Computed values

Q: What does PET-MAD, on structures that it relaxed and DFT didn't give for the (130) surface of Zr4N5H (I4) (remark: on (130), N next to Zr, H to N)?
A: The MLIP energy of adjacent coadsorbed NH<sub>3</sub> fragments (MLIP-relaxed structures) is -1.22 eV.